Computed values

perovskite-type ScRh$_3$B by r2SCAN + Boltzmann transport with electron-phonon scattering (remark: this method missed its lab check) -> ρ$_{ph}$(295 K) 27.4 micro-ohm cm, electron mean free path at 295 K, ρλ/ρ$_{ph}$ 4.51 nm